an Al vacancy near the interface of SiO2 on the polar faces of Al0.25Ga0.75N, 5.8 Å into the Al0.25Ga0.75N from interface 1, the metal face, (0001), of Al0.25Ga0.75N against SiO2, at a site bonded to 4 N; HSE06 (remark: one site in one model; not converged with the cell's size; an unsure charge correction; this method missed its lab check); vertical level above valence band of Al0.25Ga0.75N (charge -2 to -3): 3.04 eV; relaxation energy after the vertical transition (charge -2 to -3): 0.75 eV; vertical level above valence band of Al0.25Ga0.75N (charge -3 to -2): 1.69 eV; relaxation energy after the vertical transition (charge -3 to -2): 0.59 eV; mass-weighted displacement ΔQ between the charge states (-2/-3): 2.2 amu^½ Å
Al-vacancy defect near the interface between Al2O3 and Al0.25Ga0.75N(0001), 6.0 Å into the Al0.25Ga0.75N from interface 1, the Ga face, (0001), of Al0.25Ga0.75N against Al2O3, at a site bonded to 4 N; HSE06 (remark: one site in one model; a metastable level; a broken-symmetry spin state; this method missed its lab check); vertical level above valence band of Al0.25Ga0.75N (charge +1 to 0): 1.30 eV; relaxation energy after the vertical transition (charge +1 to 0): 0.40 eV; vertical level above valence band of Al0.25Ga0.75N (charge 0 to +1): 0.52 eV; relaxation energy after the vertical transition (charge 0 to +1): 0.39 eV; mass-weighted displacement ΔQ between the charge states (+1/0): 1.5 amu^½ Å